Computed values

formula	space group	theory	lowest optical-branch frequency at the BZ center (negative for an imaginary mode) [cm-1]
W2CoPt	I4/mmm	MACE-MPA-0 (machine-learned potential)	110.5
rhombohedral Bi2S2Se	R-3m	LDA	45.81
La4Ag2O	I4/mmm	PBEsol	54.85
hexagonal Al3Co	P63/mmc	MEAM (force field)	107.5